Ti2Nb2IrCu (space group No. 123)
functional: PET-MAD-S 1.6 (machine-learned potential)
remark: doubtful: the cell is unstable against strain in DFT
shear modulus (Hill average): 49.36 GPa
Young's modulus (Hill average): 133.9 GPa
elastic constant C11: 207.8 GPa
elastic constant C12: 171.1 GPa
elastic constant C13: 131.5 GPa
elastic constant C33: 159.8 GPa

CsNaGeF6 (space group No. 149)
functional: PBEsol
shear modulus (Hill average): 8.89 GPa
Young's modulus (Hill average): 23.67 GPa
elastic constant C11: 38.17 GPa
elastic constant C12: 21.75 GPa
elastic constant C13: 15.57 GPa

U2PdC2 (space group No. 139)
functional: MACE-MPA-0 (machine-learned potential)
shear modulus (Hill average): 62.21 GPa
Young's modulus (Hill average): 164.5 GPa
elastic constant C11: 227.4 GPa
elastic constant C12: 130.7 GPa
elastic constant C13: 107.5 GPa
elastic constant C33: 238.3 GPa

Cu2Ag (space group No. 12)
functional: EAM (force field)
shear modulus (Hill average): 34.85 GPa
Young's modulus (Hill average): 95.92 GPa
energy relative to the P63/mmc structure: -182.8 meV/atom
Poisson's ratio (Hill average): 0.376
longitudinal speed of sound in a polycrystal: 4.295 km/s
transverse speed of sound in a polycrystal: 1.913 km/s

YNbO4 (space group No. 141)
functional: MACE-MPA-0 (machine-learned potential)
shear modulus (Hill average): 27.53 GPa
Young's modulus (Hill average): 76.86 GPa
elastic constant C11: 215.0 GPa
elastic constant C12: 74.15 GPa
elastic constant C13: 76.34 GPa
elastic constant C33: 224.1 GPa

lithiotantite (LiTa3O8)
functional: PBEsol
shear modulus (Hill average): 66.54 GPa
Young's modulus (Hill average): 167.3 GPa
Poisson's ratio (Hill average): 0.257
longitudinal speed of sound in a polycrystal: 4.972 km/s
transverse speed of sound in a polycrystal: 2.844 km/s

NiCoSi (space group No. 129), in the RuCoSi lattice
functional: MACE-MPA-0 (machine-learned potential)
shear modulus (Hill average): 44.75 GPa
Young's modulus (Hill average): 122.2 GPa
elastic constant C11: 174.6 GPa
elastic constant C12: 127.3 GPa
elastic constant C13: 123.2 GPa
elastic constant C33: 290.6 GPa

Nb4CuTe8 (space group No. 216)
functional: PET-OMat-S (machine-learned potential)
shear modulus (Hill average): 14.36 GPa
Young's modulus (Hill average): 39.85 GPa
elastic constant C11: 92.23 GPa
elastic constant C12: 42.78 GPa
elastic constant C44: 9.81 GPa
Poisson's ratio (Hill average): 0.388

TiPd (space group P4/nmm), on the lattice of TiAg
functional: PET-MAD-S 1.6 (machine-learned potential)
shear modulus (Hill average): 30.71 GPa
Young's modulus (Hill average): 81.37 GPa
elastic constant C11: 146.1 GPa
elastic constant C12: 19.81 GPa
elastic constant C13: 68.80 GPa
elastic constant C33: 90.63 GPa

Lu4Sc2RhO12 (space group No. 1)
functional: MACE-MPA-0 (machine-learned potential)
shear modulus (Hill average): 56.90 GPa
Young's modulus (Hill average): 150.4 GPa
Poisson's ratio (Hill average): 0.321
longitudinal speed of sound in a polycrystal: 5.322 km/s
transverse speed of sound in a polycrystal: 2.731 km/s
elastic Debye temperature: 393.2 K

Ba3Fe2PbO9 (space group No. 164)
functional: SevenNet-l3i5 (machine-learned potential)
remark: not the ground state
shear modulus (Hill average): 55.27 GPa
Young's modulus (Hill average): 143.0 GPa
elastic constant C11: 194.9 GPa
elastic constant C12: 80.52 GPa
elastic constant C13: 73.64 GPa
elastic constant C33: 196.2 GPa

Lu2ZnGe2 (space group No. 71)
functional: MACE-MPA-0 (machine-learned potential)
shear modulus (Hill average): 49.80 GPa
Young's modulus (Hill average): 124.9 GPa
Poisson's ratio (Hill average): 0.254
longitudinal speed of sound in a polycrystal: 4.043 km/s
transverse speed of sound in a polycrystal: 2.323 km/s
elastic Debye temperature: 282.1 K

TiPt3Li2 (space group Cmmm)
functional: PET-OMAD-S (machine-learned potential)
shear modulus (Hill average): 61.06 GPa
Young's modulus (Hill average): 159.8 GPa
Poisson's ratio (Hill average): 0.309
longitudinal speed of sound in a polycrystal: 4.093 km/s
transverse speed of sound in a polycrystal: 2.154 km/s
elastic Debye temperature: 300.4 K

ordered Sc0.5In0.5N (space group No. 8)
functional: MACE-MPA-0 (machine-learned potential)
shear modulus (Hill average): 103.7 GPa
Young's modulus (Hill average): 258.4 GPa
Poisson's ratio (Hill average): 0.246
longitudinal speed of sound in a polycrystal: 6.957 km/s
transverse speed of sound in a polycrystal: 4.037 km/s
elastic Debye temperature: 578.5 K

Hg2CdSeTe2 (space group P3m1)
functional: PET-OMat-S (machine-learned potential)
shear modulus (Hill average): 14.54 GPa
Young's modulus (Hill average): 38.50 GPa
elastic constant C11: 61.08 GPa
elastic constant C12: 26.98 GPa
elastic constant C13: 22.89 GPa
elastic constant C33: 61.00 GPa

In3Ga3AsN5 (space group No. 6)
functional: PET-MAD-S 1.6 (machine-learned potential)
shear modulus (Hill average): 45.54 GPa
Young's modulus (Hill average): 121.2 GPa
Poisson's ratio (Hill average): 0.331
longitudinal speed of sound in a polycrystal: 5.387 km/s
transverse speed of sound in a polycrystal: 2.707 km/s
elastic Debye temperature: 362.1 K